Calculated properties

EuZrO₂Cl₂ (P4mm) by MACE-MPA-0 (machine-learned potential) -> formation energy -2.79 eV atom⁻¹
cubic Sn$_{2}$AlBiO$_{6}$ (Fm$\bar{3}$m) by DFT (PBE) (remark: doubtful: it includes the strain energy of another functional's geometry) -> formation energy -1.21 eV atom⁻¹
orthorhombic TiSi$_{2}$O$_{6}$ (C222) by DFT (PBE) -> formation energy -2.86 eV atom⁻¹
orthorhombic CaPbZr$_{2}$O$_{6}$ (Amm2) by SevenNet-0 (machine-learned potential) -> formation energy -2.84 eV atom⁻¹